Task: estimate the r2SCAN result for an O atom (bonded to 2 Ga and 1 Zn; 3.37 Å from the defect) at an O vacancy holding one H (charge +1; as H on metal; the missing O was bonded to 2 In, 1 Ga and 1 Zn; nearest metals Ga at 2.0 Å, In at 2.0 Å, In at 2.5 Å, Zn at 2.8 Å and Zn at 3.5 Å) in a-InGaZnO4 (low density, 4.75 g/cc) (remark: not checked against measurements; a learned potential made the glass; without the cell's charged background, about 0.2 eV higher per unit of positive charge; with the core hole its sign may differ).
Answer: initial-state O 1s core-level shift (CLS) from the mean O binding energy in the defect-free film 0.16 eV and defect-induced initial-state shift in the O 1s binding energy of the same atom 0.04 eV